Simulation summary

When NaAgSe in P4/nmm (-0.75% biaxial strain in the (001) plane) is calculated with PBE (remark: doubtful: the pseudopotential, basis or grid may have caused an error; without LO-TO splitting), the highest phonon wavenumber at q = 0 (without LO–TO splitting) is 160 cm^-1.
When TeGeO₄ in No. 65 is calculated with PBE+D3, the conduction-band effective mass is 0.86 m₀.